Within r2SCAN+SOC, the (11-20) BaHfAs₂ surface in R-3m, #166 (6.0 Å film) is found to have a DOS within ~0.2 eV of E_F of 0.526 states/eV per atom.
Mn substituting for Cu in SrCu4Sn in F-43m (1 in 16) was studied in DFT (r2SCAN), where its unit-cell edge length a equals 7.399 angstrom, its mean distance between the dopant and its 6 nearest neighbours equals 2.634 angstrom and its atomic volume change ΔΩ/Ω_0 equals 1.437 %.
Within MACE-MPA-0 (machine-learned potential), the (101) surface of W3MoCr2 in P4/mmm (11.6 Å film) is found to have a surface energy per unit area of 3.46 J m-2.
A Cl atom occupying a Te lattice site (site 3 of 6) in a sheet of SnSb₃Te₆ (1 in 12) was studied in vdW-DF-cx, where its DOS within ~0.4 eV of E_F equals 0.329 states/eV per atom.